Calculated properties

formula  system  method  remark  ¹⁷O QCC (C_Q) [MHz]
amorphous indium gallium oxide with an atomic In:Ga ratio of 1:2  O atom (bonded to 1 In and 2 Ga at 1.87 to 2.19 Å), defect-free quenched configuration #6  HSE06 on r2SCAN geometries  such values missed their lab check; a learned potential made the glass  5.20